Simulation summary

clean aluminum (111) surface, ordered monolayer of the phosphonic acid C8H19O3P (R-PO(OH)2 → RPO3H* + ½ H2, R = octyl); r2SCAN+rVV10 on rev-vdW-DF2 geometries (remark: this kind of calculation missed its lab check); SAM packing density with the lowest energy per adsorbate (3.63 vs 4.15 vs 4.84) 3.63 molecules/nm²